Computed values

[r²SCAN+rVV10] borophosphosilicate glass (BPSG) with 3 B and 2 P atoms per 14 Si atoms (Si28B6P4O75 cell), reaction P-O + HBr → P-Br + H-O of one molecule with one P-O bond, at one 1.58 Å bond picked for a low transition state and for a low product, with the attacked P bonded to 4 O, and the leaving O to 1 P and 1 Si at an angle of 137° to the bond, in the product (remark: the glass is a bond-switching model): r(P_attacked–O_leaving) = 3.13 angstrom, internuclear distance r between the attacked phosphorus and the bromine of the attacking molecule = 2.18 angstrom, separation of the migrating hydrogen from the molecule-derived bromine = 4.56 angstrom, interatomic distance between the departing O and the migrating H = 0.98 angstrom